First-principles data

Calculations on a neutral Sc vacancy (V_{Sc}) (next to 1 Bi, 2 Ge and 3 Te) in Sc8Ge3BiTe4 in R-3m (32-atom cell) with HSE06 yield a DOS near EF (about ±0.4 eV) of 0.191 states/eV per atom.
Calculations on the potassium sodium thallium chloride KNaTl2Cl8 in I-4 with PET-OMAD-S (machine-learned potential) yield a shear modulus (VRH average) of 3.82 GPa, a VRH-averaged elastic modulus E of 10.54 GPa, a maximum phonon frequency at Γ (simulation cell) of 273.1 cm-1, a KTlCl4–NaTlCl4 mixing energy (I41/a endmembers as reference) of 5.173 meV per atom, a VRH Poisson's ratio of 0.379 and a longitudinal sound speed in the polycrystalline material of 2.299 km/s.
With HSE06, we obtain for the (010) surface of zirconium tantalum tungsten carbide ZrTaW2C4 in P21/m (7.8 Å film) a workfunction of 3.95 eV.
Calculations on the (11-20) surface of Mg2Cd3SeTe4 in R3m (9.0 Å film) with TASK yield an ionisation energy of 5.87 eV.
Calculations on a neutral Mo vacancy (V_{Mo}) (site 2 of 4) in Nb2Mo3 intermetallic in P4/mmm (40-atom cell, Mo-rich) with r2SCAN+rVV10 (remark: doubtful: it includes the strain energy of another functional's geometry) yield a formation energy of 3.25 eV.
Calculations on the barium silicide BaSi6 in Cmcm with r²SCAN yield a DOS near EF (about ±0.4 eV) of 0.304 states/eV per atom.
With PBEsol, we obtain for the (101) surface of Nb4VGa3 in I4/mcm (11.1 Å film) a surface formation energy of 2.42 J/m2.
With HSE06, we obtain for SnLiRbBrCl5 in P1 an enthalpy of formation of -1.45 eV atom⁻¹.
With r²SCAN, we obtain for a Pt substitutional on Pd (Pt_{Pd}) in a sheet of PdF4 (palladium tetrafluoride) (1 in 4) a workfunction of 9.43 eV.
With HSE06, we obtain for the (100) surface of Ti2Mo2N3 in I4/mmm (4.2 Å film) a DOS near EF (about ±0.2 eV) of 0.437 states/eV per atom.
With B1WC, we obtain for ZnCd5S4TeSe in Pm a calculated bandgap of 1.17 eV.
Calculations on the (11-20) surface of Co4PdNi intermetallic in P-6m2 (5.1 Å film) with WC yield a workfunction of 4.21 eV.